First-principles data

[r2SCAN-D4//ωB97X-D3(BJ)] the gas-phase ion-pair formation e⁻ + Pt(CO)3(NH3) → Pt(CO)2(NH3)⁻ (as loosely held pieces) + CO⁺ + e⁻ (remark: not checked against measurements): 0 K thermochemical threshold energy = 13.92 eV
[r2SCAN on r2SCAN+rVV10 geometries] bare GaN(10-10), C atom (in C2H6ClSi; bonded to 3 H and Si; one of 2 alike) of reacted SiMe3Cl (split into C2H6ClSi (on Ga and N) and CH3 (on Ga)), coverage 1.01 per nm² (remark: other products may be lower): ground-state q_Bader(C) = -0.81 e, Bader charge of C with the core hole (hole charge included) = -1.44 e, core-hole-induced increase in the adsorbate's Bader electron count (overestimates CT) = 0.17
[transition-state theory on optB88-vdW//r2SCAN+rVV10] amorphous SiO2 surface with an OH density of 4.1 nm⁻², reaction [C6H14Si]H* + RuO4 → [C6H14Si]ORuO2(OH)* at a full inhibitor layer of butyl(dimethylamino)dimethylsilane (bound by SiMe2(nBu)(NMe2) + H* → SiC6H15* + C2H7N; 2.1 per nm²), less one molecule per cell,, 1.45 nm² cell, gas at 10 Pa (remark: not checked against measurements; one patch of a glass that a learned potential made; the slab has a lower form; with estimated vibrations): Arrhenius activation energy at 250 °C, relative to the adsorbed state = 1.01 eV, log10 of the rate constant from the adsorbed state in s⁻¹ at 250 °C = 2.3, log kb (base 10, backward reaction, s⁻¹) at 250 °C = -0.2, log10 of the probability of reaction per gas-surface collision at 250 °C = -8.8
[r2SCAN+rVV10] freestanding (10-10)-oriented film of wurtzite ZnO (P63mc, 6 cation layers thick), 2×1 cell, with 5 H2O taken up on each face per 34 Å² cell (remark: not checked against measurements): relative polar displacement (film center/bulk, along P_bulk) = 100 %, in-plane polar displacement of cations relative to anions at the film centre (magnitude) = 0.625 Å, magnitude of the out-of-plane cation–anion polar displacement at the film center = 0.001 Å
[DD-r2SCAN] 4H-CSi (space group P6_3mc), interstitial O (O_i) diffusion, path: the lowest for long-range travel within one plane, charge -2 (remark: not checked against measurements): migration barrier = 3.40 eV, migration volume ΔVm = ∂Em/∂P = 1.8 Å³
[r2SCAN+rVV10] clean Ru(0001) surface, inhibitor layer of (diethylamino)trimethylsilane (bound by SiMe3(NEt2) → SiC7H18N* + ½ H2), 1.57 nm² cell, 0.6 molecules per nm² (remark: a molecule has in effect broken): mean Si-Ru bond length to the surface = 2.65 Å, mean C-Ru bond length to the surface = 2.10 Å, mean N-Ru bond length to the surface = 2.23 Å, average Bader charge on each molecule's largest adsorbed fragment = -0.24 e, change in cell dipole moment relative to the uninhibited surface, positive with the positive end outward = 1.01 e Å
[DFT (r2SCAN)] NNb (space group P-6m2), interstitial Al (Al_i) diffusion: Bader charge of Al in the lowest-energy configuration = 1.66 e, magnetic moment of Al in the lowest-energy state = 0.0 μB, defect relaxation volume in the ground state = 15.4 Å³, shortest Al–N interatomic distance in the most stable configuration = 1.80 Å
[RPBE] supported Ta_5 cluster on bare TiN(100), unreacted with the surface (remark: the same calculation in r2SCAN+rVV10 missed its lab check; the program warned about an electronic state): energy of the heaped or upright form less the flat-lying form = -0.44 eV
[r2SCAN+rVV10] otherwise bare Ge(111) (2×2) adatom surface, reaction H* + H* → H2(g) (recombinative desorption) at an adatom and the nearest rest atom (Ge-H and Ge-H), 1.66 nm² cell (remark: other bonds change too): zero-point correction to the activation barrier = -0.06 eV, zero-point vibrational contribution to the energy of reaction to the separated products = -0.12 eV
[r2SCAN+rVV10] wurtzite AlN with B on 8.33% of the cation sites, (0001) film at +2% biaxial strain, one quasi-random Al44B4N48 cell, uniform polarization reversal through the layered hexagonal structure: volume per cation site (TS) = 18.71 Å³, axial ratio c/a at the transition state = 1.419, calculated band gap Eg (at the transition state) = 3.94 eV
[optB88-vdW//rev-vdW-DF2] BO/RuAl(100) (Al-terminated) (remark: the same calculation in rev-vdW-DF2 missed its lab check): formation energy (gas-phase references: BH3, H2O, H2) = -1.89 eV
[DFT-PBEsol] Pt4 cluster on freestanding monolayer MoS2 with one in 16 top S atoms missing, unreacted with the surface (remark: the same calculation in r2SCAN+rVV10 missed its lab check; the flat form isn't level): energy of the heaped or upright form less the flat-lying form = -1.45 eV
[r2SCAN with a full core hole] non-crystalline In–Ga–Zn oxide with [In]:[Ga]:[Zn] = 1:1:4, O atom (neighbours Ga at 1.87 Å (which has 4 O), Zn at 2.01 Å (5 O), Zn at 2.02 Å (4 O), Zn at 2.09 Å (4 O)), defect-free, quenched sample 3, 1 eV broadening, energy scale calibrated to ZnO's measured peak (remark: such values missed their lab check; a learned potential made the glass): O K-edge absorption onset at a cross section of 0.25 Mb = 532.51 eV, O K-edge XAS intensity-weighted average energy (IWAE, 528–548 eV) = 538.66 eV, O K-edge XAS peak position (1st of 3 peaks) = 534.5 eV, energy of the 2nd of 3 peaks in the O K-edge XANES = 539.3 eV, hν at O K-edge XAS peak 3 of 3 = 542.3 eV
[optB88-vdW//rev-vdW-DF2] elementary step SiClN(CH3)2* → N(CH3)2* + SiCl* on Si-terminated IrSi(011) (b < a < c setting) (remark: the same calculation in rev-vdW-DF2 missed its lab check): reaction barrier measured from the adsorbed reactant = 0.79 eV
[hybrid DFT (HSE06)] lithium adatom on a free-standing trigonal-prismatic (2H) MoTe2 monolayer (remark: not checked against measurements): uncharged-defect formation energy (μ_Li from bulk bcc Li) = 0.05 eV
[HSE06 on r2SCAN geometries] low-density a-InGaZnO4 (ρ = 5.53 g/cm³), Zn atom (neighbours O at 1.96, 1.98, 2.01 and 2.02 Å; H at 1.73 Å; nearest metal Zn at 2.81 Å; 1.73 Å from the defect) at interstitial H (charge 0; as H on metal; nearest metals Zn at 1.7 Å, Zn at 1.8 Å, Ga at 2.6 Å, Ga at 3.3 Å and Zn at 3.3 Å) (remark: a learned potential made the glass; the isotropic part lacks core polarization; this form is never the stable one in HSE06): isotropic ⁶⁷Zn hyperfine coupling constant = -70.3 MHz, smallest-magnitude ⁶⁷Zn A-tensor principal component = -52.2 MHz, ⁶⁷Zn HFC tensor principal value of intermediate magnitude = -71.3 MHz, largest-magnitude principal component of the zinc-67 hyperfine interaction = -87.3 MHz
[r2SCAN-D4//rev-vdW-DF2] solid Zr(C9H16NO2)2(NEt2)2 (C9H16NO2 has SMILES COCCCN=C(C)C=C(C)[O-]), molecular crystal, space group C2/c, 2 formula units per primitive cell (remark: the same calculation in rev-vdW-DF2 missed its lab check on differences between like compounds): static sublimation energy without vibrational contributions = 141.9 kJ/mol, estimated sublimation enthalpy ΔH_sub at 298 K (static ΔE_sub − 2RT) = 137.0 kJ/mol, D4 vdW part of the vibrationless sublimation energy = 100.8 kJ/mol
[optB88-vdW on rev-vdW-DF2 geometries] bare monoclinic WO3(001) substrate, ordered monolayer of the sulfonic acid C6H6O3S (R-SO3H → RSO3* + H*, R = phenyl, H* on a surface anion), 3.69 molecules per nm², 2 per cell (remark: not checked against measurements; protons moved, so the layer isn't quite the equation's product): reaction energy per molecule relative to the uncoated surface and gas-phase molecules (negative = favorable) = -1.79 eV
[ωB97M-V//ωB97X-D3(BJ)] gas-phase reaction Hf(N(CH3)2)3Cp + cyclo[CH2SiH2CH2SiH2] → Hf(CH2SiH2CH2SiH2N(CH3)2)(N(CH3)2)2Cp, second reactant: a molecular model of a carbosilane ring of two Si; surface modeled: a low-k organosilicate (remark: not checked against measurements; another of the model's groups binds in the highest saddle, which may lie too low): Δ‡H at 298 K (singlet PES, referenced to separated reactants) = 41.7 kJ/mol
[rev-vdW-DF2] reaction AlH(N(CH3)2)* → AlH* + N(CH3)2* on Al-terminated γ-TiAl(110) (remark: this method missed its lab check): reaction barrier measured from the adsorbed reactant = 0.74 eV
[scalar-relativistic CCSD(T)] N–Ga pair (neutral atoms, isolated), lowest electronic state found, relative to the separate atoms (remark: not checked against measurements): interaction energy at a separation of 1.5 Å = 0.009 eV, interaction energy at a separation of 1.6 Å = -1.117 eV
[r2SCAN with HSE06 band edges] zinc-blende AlAs (space group F-43m), interstitial Ti (remark: a lower state may be missing; less sure for a partly filled d or f shell): (+/2+) charge transition level above the VBM = 0.65 eV, (+/2+) charge transition level below the CBM = 1.44 eV
[transition-state theory on rev-vdW-DF2//r2SCAN+rVV10 (no better than guessing on published processes)] bare Si(100), with buckled dimers (p(2×2)) versus amorphous Si2N2O with 1.7 NH2, 3.4 OH and 3.4 NH per nm², initial uptake of SiH3Cl with no inhibitor, precursor at 10 Pa (remark: this method missed its lab check on sticking probabilities; first steps on ideal surfaces, not a film's selectivity; one patch of a glass that a learned potential made; the slab has a lower form; this approach missed its lab check on selectivity): number of orders of magnitude by which the uptake rate on bare Si exceeds that on Si2N2O at 400 °C = 4.5, number of orders of magnitude by which the uptake rate on bare Si exceeds that on Si2N2O at 500 °C = 3.8
[scalar-relativistic r2SCAN] an isolated pair of neutral Ne and Cl atoms, lowest electronic state found, spin-unrestricted: 2M_S at R = 1.8 Å = 1, 2M_S at R = 2 Å = 1, 2M_S at R = 2.2 Å = 1, 2M_S at R = 2.4 Å = 1, 2M_S at R = 2.6 Å = 1, 2M_S at R = 2.8 Å = 1
[r2SCAN+rVV10 on rescaled r2SCAN geometries] CTa (space group Fm-3m), N at an interstitial site (N_i), most stable site, N next to 1 C, N taken from NH3 with release of H2 (remark: not checked against measurements): energy of solution ΔE_sol (ZPE not included) = 4.81 eV, dissolution energy with r2SCAN zero-point correction = 4.43 eV
[r2SCAN on PBEsol geometries] a-Ru35Si65, melt-quenched (remark: a learned potential made the glass): Fermi-level density of states = 0.23 states/(eV atom)
[r2SCAN on r2SCAN+rVV10 geometries] clean Cu(111) surface, Cl atom (in Cl4Mo; bonded to Mo, and to Cu of the surface; one of 2 alike) of the adsorbed product of the step MoCl5 → MoCl4* + Cl*, coverage 1.14 per nm² (remark: the product may have lower forms): ground-state q_Bader(Cl) = -0.57 e, Bader charge of Cl with the core hole (hole charge included) = -0.02 e, core-hole-induced increase in the adsorbate's Bader electron count (overestimates CT) = 0.64
[DFT (r2SCAN)] non-crystalline In–Ga–Zn oxide with [In]:[Ga]:[Zn] = 5:1:6, O atom (bonded to 1 In and 3 Zn; 3.33 Å from the defect) at an O vacancy holding one H (charge -1; as H on metal; the missing O was bonded to 1 In and 3 Zn; nearest metals Zn at 1.6 Å, Zn at 1.8 Å, In at 2.0 Å, Zn at 2.2 Å and Zn at 3.1 Å) (remark: such values missed their lab check; a learned potential made the glass; it may ionize in a larger cell; metals trap two of the electrons, and in HSE06 such forms are almost never as stable as charge +1): C_Q(¹⁷O) = -2.89 MHz, EFG asymmetry parameter η = 0.41
[rev-vdW-DF2] the reaction SiH3F* → SiH2F* + H* on Si-terminated PtSi(011) (axes b < a < c) (remark: this method missed its lab check): reaction barrier measured from the adsorbed reactant = 0.37 eV, saddle-point energy with respect to the gaseous reactant = 0.12 eV
[scalar-relativistic PBE0] Mg–Ag pair (neutral atoms, isolated), lowest electronic state found, relative to the separate atoms (remark: not checked against measurements): interaction energy at a separation of 1.8 Å = 2.664 eV, interaction energy at a separation of 2 Å = 0.635 eV, interaction energy at a separation of 2.2 Å = -0.298 eV, interaction energy at a separation of 2.4 Å = -0.678 eV
[ωB97X-D3(BJ)] gaseous Nb(O)Me⁺, doublet, cation of: methyloxoniobium: Hirshfeld atomic charge of Nb = 1.30 e, Hirshfeld atomic charge of O = -0.27 e, charge on the methyl ligand from Hirshfeld population analysis = -0.03 e, spin population (Hirshfeld) of the niobium atom = 0.99, spin population (Hirshfeld) of the oxygen atom = -0.04, Hirshfeld spin on the Me ligand = 0.04
[transition-state theory on optB88-vdW//r2SCAN+rVV10] amorphous Al2O3 surface with an OH density of 7.2 nm⁻², reaction MoOF4 → MoOF3* + F* at a full inhibitor layer of bis(dimethylamino)dimethylsilane (bound by SiMe2(NMe2)2 + H* → SiC4H12N* + C2H7N; 1.8 per nm²), 1.11 nm² cell, gas at 10 Pa (remark: not checked against measurements; from a constrained structure, not a true saddle; one patch of a glass that a learned potential made; the product can fall back, so it assumes a further step that takes 1 s; the slab has a lower form; the top may be a constrained point on the way into the layer; with estimated vibrations): log₁₀ of the net reaction rate per surface site (s⁻¹) at 250 °C, side reactions ignored = -1.5, log₁₀ of the net reaction rate per surface site (s⁻¹) at 400 °C, side reactions ignored = -4.2, log₁₀ of the net reaction rate per surface site (s⁻¹) at 550 °C, side reactions ignored = -6.0